Simulation summary

crystal	space group	system	method	remark	result
amorphous Si<sub>3</sub>N<sub>4</sub>, surface groups: 4.3 NH<sub>2</sub>/nm² + 4.3 NH/nm²	-	reaction N-H* + HfCp(NMe2)3 → N-Hf(C5H5)(NMe2)2* + HNMe2 (HfCp(NMe2)3 = (cyclopentadienyl)tris(dimethylamido)hafnium) at a full inhibitor layer of benzenethiol (bound by PhSH + NH2* → C6H5S* + NH3; 3.4 per nm²), less one molecule per cell,, A = 1.16 nm² per cell	optB88-vdW//r2SCAN+rVV10	not checked against measurements; its edge-sharing tetrahedra may be unusually reactive; one patch of a glass that a learned potential made; the slab has a lower form	TS energy relative to separated reactants 0.64 eV; energy barrier with respect to the adsorbed state 1.78 eV; increase in TS energy caused by the inhibitor, relative to the uninhibited surface, each at its best site 1.26 eV; reaction energy with the products still adsorbed, referenced to the separated reactants 0.60 eV; E(separated products) − E(separated reactants) 0.07 eV
baddeleyite-type HfO<sub>2</sub>	-	Mg on the Hf site adjacent to an O vacancy defect (Mg<sub>Hf</sub>–Vac<sub>O</sub>), charge +1, spin 1/2, on the O site with 3 Hf at a mean 2.08 Å, about C1 symmetry, nucleus: Hf with 7 O at 2.08 to 2.29 Å, 3.88 Å from the atom with the most spin	HSE06	this charge is never the stable one	atomic spin population (Voronoi partitioning) -0.002 electrons; d-orbital spin population in the atom's PAW sphere -0.001 electrons
clean Si(001)-2×1, strained by −1.5% in its plane	-	reaction Ge (second layer) + Si (top layer) → Ge (top layer) + Si (second layer) (direct exchange between the top two layers; the two bonded atoms swap places directly, with no adatom or vacancy to help), 2.29 nm² cell	transition-state theory on rev-vdW-DF2//r2SCAN+rVV10	not checked against measurements; a bare dimer is flat rather than buckled in some state; its electronic state is in doubt	log10 of k in 1/s for the activated step at a temperature of 400 °C 4.1; log10 of k in 1/s for the activated step at a temperature of 600 °C 6.3; log10 of k in 1/s for the activated step at a temperature of 800 °C 7.6; log10 of k in 1/s for the activated step at a temperature of 1000 °C 8.5
non-crystalline In–Ga–Zn oxide with [In]:[Ga]:[Zn] = 2:1:1	-	Ga atom (bonded to 4 O; 3.32 Å from the defect) at an O vacancy holding one H (charge -1; as H on metal; the missing O was bonded to 1 In, 1 Ga and 1 Zn; nearest metals In at 2.2 Å, In at 2.6 Å, Ga at 3.3 Å, Zn at 3.6 Å and Ga at 3.8 Å)	LAK on r2SCAN geometries	such values missed their lab check; a learned potential made the glass; it may ionize in a larger cell; metals trap two of the electrons, and in HSE06 such forms are almost never as stable as charge +1; includes a lasting rearrangement of the glass	⁷¹Ga C_Q -19.4 MHz
amorphous In-Ga-Zn oxide (In:Ga:Zn = 2:2:1)	-	O atom (bonded to 2 Ga and 1 Zn; 3.49 Å from the defect) at interstitial H (charge -1; as a hydroxyl; nearest metals Ga at 2.4 Å, Zn at 2.6 Å, Zn at 2.6 Å, In at 2.8 Å and Ga at 2.9 Å)	LAK on r2SCAN geometries	such values missed their lab check; a learned potential made the glass; it may ionize in a larger cell; metals trap two of the electrons, and in HSE06 such forms are almost never as stable as charge +1	electric quadrupole coupling constant C_Q of the O-17 nucleus -4.03 MHz
cubic Rh	Fm-3m	freestanding 2.29 nm thick membrane with (110) surface orientation, made, 17-monolayer film, J ∥ [001], 300 K	r²SCAN	not checked against measurements; magnetic here, unlike the bulk, perhaps spuriously; functionals differ widely on its moments	ballistic conductance per width G/W at -0.2 eV relative to the Fermi level 43.1 G₀/nm; ballistic conductance per width G/W at -0.1 eV relative to the Fermi level 44.1 G₀/nm; ballistic conductance per width G/W at +0.1 eV relative to the Fermi level 47.7 G₀/nm; ballistic conductance per width G/W at +0.2 eV relative to the Fermi level 46.9 G₀/nm
amorphous In-Ga-Zn oxide (In:Ga:Zn = 1:2:1)	-	In atom (neighbours O at 2.09, 2.13, 2.14, 2.20 and 2.27 Å; nearest metal Zn at 3.22 Å; 3.78 Å from the defect) at an O vacancy (charge +1; the missing O was bonded to 3 In and 1 Ga; nearest metals In at 2.4 Å, In at 2.4 Å, In at 2.6 Å, Ga at 2.9 Å and Zn at 3.1 Å)	LAK on r2SCAN geometries	a learned potential made the glass; it may ionize in a larger cell; this form is never the stable one in HSE06	atomic s spin population ρ<sub>s</sub> in the PAW sphere 0.003 electrons; p spin population ρ<sub>p</sub> inside the atom's PAW sphere 0.000 electrons; d-projected spin population within the atomic PAW sphere 0.000 electrons
ABC-type thermal IrAl ALD on Al/Ir-terminated IrAl(110) (A: Ir(acac)3, B: Al(CH<sub>3</sub>)<sub>3</sub>, C: H<sub>2</sub>)	-	doses: 10 Pa for 2 s then 100 Pa for 10 s then 100 Pa for 10 s, with 5 s purges, acac: acetylacetonate	a mean-field microkinetic model on r2SCAN+rVV10//rev-vdW-DF2 (worse than guessing on published processes)	this model missed its lab check; the model has no sink for the precursor's carbon, so any that stays limits growth; no growth of IrAl, with solid Al2O3 favoured; that may be false, as this functional puts deposition too far uphill	net number of Al atoms deposited per unit area per cycle at 100 °C 0.00 atoms/nm²; net number of Ir atoms deposited per unit area per cycle at 100 °C 0.00 atoms/nm²; net number of Al atoms deposited per unit area per cycle at 200 °C 0.00 atoms/nm²; net number of Ir atoms deposited per unit area per cycle at 200 °C 0.00 atoms/nm²
interstitial H in amorphous In-Ga oxide (In:Ga = 1:5)	-	180-atom sample no. 1, Fermi level at the conduction band minimum, against ½H2	HISS	a learned potential made the glass; not checked against measurements; includes a lasting rearrangement of the glass	most-stable-site formation energy (charge -1, OH plus two adjacent trapped electrons) 0.28 eV
Mo((CH<sub>3</sub>)<sub>3</sub>CN)* → Mo* + (CH<sub>3</sub>)<sub>3</sub>CN* on Mo(321)	-	-	optB88-vdW//rev-vdW-DF2	this method puts whole depositions too far uphill	ΔE of reaction with adsorbates at infinite separation 0.09 eV
a-In<sub>2</sub>O<sub>3</sub>	-	O atom (bonded to 4 In at 2.14 to 2.23 Å), pristine, quenched model 4	HSE06 on r2SCAN geometries	such values missed their lab check; a learned potential made the glass	electric quadrupole coupling constant C_Q of the O-17 nucleus -1.73 MHz
O-loss channel forming NCl⁻ in DEA to gaseous ClNO	-	-	PBE0-D3(BJ)//ωB97X-D3(BJ)	not checked against measurements	thermochemical threshold at 0 K 4.61 eV
hydroxylated monoclinic ZrO2(-111), with 4.5 bridging OH per nm², carrying the product of Mo(CO)6 → Mo(CO)5* + CO	-	H2 adsorbed, A = 1.33 nm², P = 10 Pa	transition-state theory on HSE06-D3(BJ)//r2SCAN+rVV10	not checked against measurements	log10 θ<sub>mol</sub>,eq (fractional, non-reactive) at 250 °C -7.8
brookite cell of 16 TiO<sub>2</sub> units with zirconium on 1 of its titanium sites	-	relaxed to zero stress	HSE06 on r2SCAN+rVV10 geometries	the same calculation in r2SCAN+rVV10 missed its lab check; these methods wrongly put other TiO2 phases below rutile; the brookite cell's phonons weren't tested	E<sub>rel</sub> (rutile reference) -46.3 meV per formula unit
wurtzite Al0.75Sc0.25N with Be on 4.17% of the cation sites and O on 4.17% of the anion sites	-	stress-free, one quasi-random Al34Sc12Be2N46O2 cell	r2SCAN+rVV10	-	piezoelectrically stiffened longitudinal sound velocity along the c axis 9.34 km s⁻¹
the gas-phase reaction ReI4 → ReI3 + I	-	-	PBE0-D3(BJ)	a ground state's spin is unsure	BDE at 298 K 206.7 kJ/mol; entropy of reaction, ΔS<sub>rxn</sub> (T = 298 K, P = 1 bar) 143 J/(mol K)
N dangling bond (backed by two Si) with added H near the interface of SiO2 on Si3N4	-	a-Si<sub>3</sub>N<sub>4</sub> side of interface 2, d = 6.6 Å	HSE06	one site in one model	net spin magnetic moment in charge state +1 1 Bohr magnetons; Hirshfeld spin on the main spin-bearing atom, N, q = +1 0.42 Bohr magnetons
C	Fd-3m	Mn on C's site	HSE06	this method missed its lab check	most positive thermodynamically stable charge state 1 e; lowest value of q among the stable charge states -1 e
an adlayer of CHC on N-terminated ε-TaN(10-11)	-	1.12 nm² cell	rev-vdW-DF2	not checked against measurements	integral formation energy per adsorbate at 0.9 nm⁻², CH<sub>4</sub>(g)/H<sub>2</sub>(g) references 1.87 eV; integral formation energy per adsorbate at 2.7 nm⁻², CH<sub>4</sub>(g)/H<sub>2</sub>(g) references 1.97 eV; integral formation energy per adsorbate at 3.6 nm⁻², CH<sub>4</sub>(g)/H<sub>2</sub>(g) references 1.96 eV; integral formation energy per adsorbate at 4.5 nm⁻², CH<sub>4</sub>(g)/H<sub>2</sub>(g) references 2.37 eV; integral formation energy per adsorbate at 5.4 nm⁻², CH<sub>4</sub>(g)/H<sub>2</sub>(g) references 2.65 eV; integral formation energy per adsorbate at 6.3 nm⁻², CH<sub>4</sub>(g)/H<sub>2</sub>(g) references 2.90 eV
hydrogenated amorphous silicon-carbon alloy (a-SiC:H) with 42 at.% H (model composition Si<sub>40</sub>C<sub>44</sub>H<sub>60</sub>)	-	reaction Si-Si + HF → Si-F + H-Si of one molecule with one Si-Si bond, at a representative 2.4 Å Si–Si bond, attacked Si coordinated by 1 H, 1 C and 2 Si, leaving Si by 3 C and 1 Si at 89°, 111° and 119° to the bond	PBE0-D3(BJ) on r2SCAN+rVV10 geometries	the same calculation in r2SCAN+rVV10 missed its lab check on reaction energies; the glass is a bond-switching model	reaction energy relative to the gas-phase molecule and the pristine glass (negative = exothermic) -0.25 eV
Sn-doped InGaZnO<sub>4</sub> (R3m, 25% of Zn sites substituted, 3.1×10²¹ cm⁻³)	-	crystal with separate Ga and Zn layers, neutral dopants in a periodic supercell, undoped r2SCAN lattice parameters, without SOC	TASK on r2SCAN geometries	not checked against measurements	computed ⟨E⟩ − E<sub>v</sub> of the impurity band in the bandgap 2.99 eV; computed energy of the in-gap impurity band bottom with respect to the valence band edge 1.99 eV; computed E<sub>top</sub> − E<sub>VBM</sub> for the impurity band in the gap 3.29 eV; fractional occupation of the impurity band in the band gap 100 %; Sn-projected weight of the in-gap impurity band 30 %; degree of localisation of the in-gap impurity band on the atoms neighbouring Sn 48 %
bare tetragonal SrTiO3(001), TiO2-ended	-	etch step CF3I(g) → CF3 (on 1 O and 1 Ti) + I (on 1 Ti) (CF3I breaking its C-I bond), 1.21 nm² cell	transition-state theory on ωB97M-V//r2SCAN+rVV10	not checked against measurements	lg(r/s⁻¹) per free surface site at 25 °C, starting from the gas at a pressure of 1 Torr -30.9; lg(r/s⁻¹) per free surface site at 250 °C, starting from the gas at a pressure of 1 Torr -17.3; lg(r/s⁻¹) per free surface site at 600 °C, starting from the gas at a pressure of 1 Torr -9.8; log10 of the rate coefficient in s⁻¹ for crossing the activation barrier from the adsorbed state, 25 °C -28.2; log10 of the rate coefficient in s⁻¹ for crossing the activation barrier from the adsorbed state, 250 °C -10.8; log10 of the rate coefficient in s⁻¹ for crossing the activation barrier from the adsorbed state, 600 °C -1.5
Sr<sub>3</sub>Ti<sub>2</sub>O<sub>7</sub>:K,Ta (RP structure, 1 K_Sr and 1 Ta_Ti per 2 f.u.)	-	lowest arrangement found, stress-free, space group Amm2, the ideal Ruddlesden-Popper cell's axes a ≤ b	PBEsol on r2SCAN+rVV10 geometries	this method missed its lab check	high-frequency dielectric constant along a 5.22; ion-clamped dielectric constant along b 5.22; optical permittivity ε<sub>∞</sub> along c 4.86
an O vacancy in amorphous InGaZnO4 of low density (5.53 g/cm³)	-	168-atom sample no. 1	HISS + transition-state theory with r2SCAN prefactors	a learned potential made the glass; not checked against measurements	log10 of the defect diffusion coefficient in cm²/s at 100 °C, with the Fermi level at the CBM and trapping at charge 0 -27.6; log10 of the defect diffusion coefficient in cm²/s at 200 °C, with the Fermi level at the CBM and trapping at charge 0 -21.8; log10 of the defect diffusion coefficient in cm²/s at 300 °C, with the Fermi level at the CBM and trapping at charge 0 -18.1; log10 of the defect diffusion coefficient in cm²/s at 400 °C, with the Fermi level at the CBM and trapping at charge 0 -15.4